crystal, symmetry, method, bandwidth of hyperbolic dispersion [eV], average interband ε₂ between 800 and 2500 nm
AlNb₂TaB₈, P6/mmm, DFT-r2SCAN, 0.00, 41
Rh₃Th₇, P6₃mc, DFT-r2SCAN, 0.00, 80
Zn₄AuIr₂, Cmmm, DFT-r2SCAN, 0.00, 31
AlPtLa, Pnma, DFT-r2SCAN, 0.00, 45
CuYSi, I4₁md, DFT-r2SCAN, 0.00, 28
BaNi12B6, R-3m, DFT-r2SCAN, 0.00, 42
AlRhLa₂, Amm2, DFT-r2SCAN, 0.00, 51
Au₂Ni₃La, P6/mmm, DFT-r2SCAN, 0.00, 44
Pt₄Sc₇La₃, C2/m, DFT-r2SCAN, 0.00, 39
YPd3Ga4, P4/mmm, DFT-r2SCAN, 0.00, 35
ZnMg₃Ca, P2₁/m, DFT-r2SCAN, 0.00, 47
AlNb₁₄Ti, P4/mmm, DFT-r2SCAN, 0.00, 55
Zr₂CO, R-3m, DFT-r2SCAN, 0.60, 18
AgPdCa₂, P2₁/m, DFT-r2SCAN, 0.00, 20
MgHf2Zr, P4mm, DFT-r2SCAN, 0.00, 39
SnLa, Cmmm, DFT-r2SCAN, 0.00, 32
In₃Pt₂Ca₂, C2/m, DFT-r2SCAN, 0.00, 33
Zn₃Sr₅, P4/mmm, DFT-r2SCAN, 0.00, 25
BaZnSn, P-6m2, DFT-r2SCAN, 0.00, 15
Ga₄Cu₆Sc, P-6m2, DFT-r2SCAN, 0.00, 43
Al₆Pd₅Ni, Immm, DFT-r2SCAN, 0.00, 5.7
BaRh2InGa, P4/nmm, DFT-r2SCAN, 0.00, 40
HfSbSe4, C2/m, r²SCAN+rVV10, 0.29, 2.6
CuZr₂Y, P4mm, DFT-r2SCAN, 0.00, 49
ZnCuZr, P-6m2, DFT-r2SCAN, 0.00, 37
Sn₃ZnIr₄Sr₂, P-4m2, DFT-r2SCAN, 0.00, 36
GaAu₄Ge, P4/mmm, DFT-r2SCAN, 0.00, 33
Zn₉Pt₂Ba, I4₁/amd, DFT-r2SCAN, 0.00, 53
AlAg, Pmmn, DFT-r2SCAN, 0.00, 45
Co₂MgY₂, P4/mbm, DFT-r2SCAN, 0.00, 42
ZnLa₂Sr, P4/mmm, DFT-r2SCAN, 0.00, 35
Ba2PtGa7, P-4m2, DFT-r2SCAN, 0.00, 34